formula; space group; case; functional; average volume per atom [Å³/atom]
Ta3Nb3V2N8; P3m1; -2% uniaxial strain along [11-20]; r2SCAN; 10.2
Na₃AsSe₃; P2₁3; +1.2% biaxial strain in the (001) plane; PBEsol; 24.7
BC₂As; Pmm2; +2% biaxial strain in the (100) plane; PET-MAD-S 1.6 (machine-learned potential); 9.2
beryllium zinc sulfide (BeZnS₂); P3m1; -3% biaxial strain in the (0001) plane; PBE; 16.5